First-principles data

Q: What does rev-vdW-DF2 give for ZrCl4 adsorbate on a clean CoSi2(111) substrate ending in a Si/Co/Si trilayer (molecular adsorption, coverage 0.91 nm⁻²) (remark: at best metastable, as a reacted form is lower in r2SCAN+rVV10)?
A: The shortest bond length between an Zr atom of the adsorbate and an Co atom of the surface is 2.63 Å.